Computed values

| Formula | Case | Functional | Remark | Vibrational frequency in the harmonic approximation [cm⁻¹] |
|---|---|---|---|---|
| α-cristobalite SiO2(101) with a single-silanol density of 4.9 nm⁻² | band of the bend of HfH bonded to four O (one mode per cell) at the reacting site after the step O-Hf(OMe)3* → O-HfH(OMe)2* + H2C=O (earlier: Hf(OMe)4 monomer binds at O-H and loses OMe as MeOH), lateral cell size 1.6 nm² | GGA-PBEsol | such values missed their lab check in r2SCAN+rVV10; another conformer than in r2SCAN+rVV10; the product may have lower forms | 650 |